Simulation summary

[r2SCAN+rVV10] CdSbP (C2), self-localized electron (remark: no self-trapped carrier was found): E_ST = 0.00 eV
[r2SCAN+rVV10] Ca2SnBr6 (P-31m): monolayer E_vac − E_VBM = 6.76 eV, single-layer electron affinity = 3.00 eV, layer height h from lowest to highest nucleus = 3.17 angstrom, layer strain upon isolation from the bulk = 0.0 %, basal spacing of the crystal = 6.25 angstrom, shortest distance between atoms in adjacent layers = 3.86 angstrom
[HSE06] wurtzite GaN, Sn–Ge defect pair (Sn_Ga–Ge_Ga): pairing energy (Ge_Ga^{+} + Sn_Ga^{+} -> (Ge_Ga–Sn_Ga)^{2+}, isolated defects minus complex) = -0.46 eV
[HSE06] CaZn3(CO3)4 (R32), (11-23) surface, ending in O (out of 3 O) over half a plane of Zn, C, 2 O, half a plane of O, O, ZnC (out of ZnC2), 3 O, half a plane of O and C, from the bulk band edges: ionization potential (IP) = 8.01 eV
[HSE06] 4H-SiC (P63mc), Co on Si's site, site 2b at 1/3 2/3 0.25: FWHM at 300 K of the luminescence from hole capture by a centre of charge -2 = 0.40 eV
[r2SCAN+rVV10 with HSE06 band edges] Mg2HgSe3 (Cc), Li on Mg's site, site 4a at 0.0 0.25 0.5, in the growth that favours it most: formation energy E_f of the defect with charge +1 for a Fermi level at the top of the valence band = 0.86 eV, formation energy E_f of the defect with charge 0 for a Fermi level at the top of the valence band = 0.98 eV, formation energy E_f of the defect with charge -1 for a Fermi level at the top of the valence band = 1.47 eV
[PBE0] m-HfO2, F–Y defect pair (F_i–Y_Hf) (remark: Y_Hf–F_i(0) can rearrange into a lower defect; the host may rearrange around Y_Hf–F_i(0); the host may rearrange around Y_Hf–F_i(-1); Y_Hf–F_i can rearrange into a lower defect): transition level ε(0/-) measured from the VBM = 1.15 eV
[r2SCAN+rVV10] CsCu2Br3 (Cmcm), neutral Br vacancy, Br-rich growth conditions, 4c site at fractional coordinates (0, 0.63, 0.25): ΔE_f = 2.67 eV
[r2SCAN] Y0.1In0.9TaO4 (P2/c), disordered solid solution: ΔH_mix = 4.5 meV atom⁻¹, regular-solution coefficient of the mixing energy = 0.302 eV per shared site, theoretical density = 8.13 g/cc, volume expansion relative to Vegard's rule = 0.4 %
[r2SCAN+rVV10] GeAsTe3 (P2_1/m), (001) surface plane, 2 Te termination above 2 Ge and, on the other side, As termination above Te: γ_avg = 0.33 J m⁻², average tensile surface stress (τ_11 + τ_22)/2 = 0.3 N/m
[r2SCAN+rVV10 with HSE06 band edges] Ag2Al2TeSe3 (C2), Fe at the Al position: ZPL (h⁺ capture at q = -1) = 1.31 eV, Franck–Condon shift for hole capture at charge -1 = 0.12 eV, emission maximum assuming radiative hole capture by a center of charge -1 = 1.19 eV, FWHM at 300 K of the luminescence from hole capture by a centre of charge -1 = 0.19 eV
[r2SCAN with HSE06 band edges] rhombohedral LaAlO3 (R-3c), native La interstitial: number of unpaired electrons per defect of charge +3 = 0.00, number of unpaired electrons per defect of charge +2 = 1, number of unpaired electrons per defect of charge 0 = 1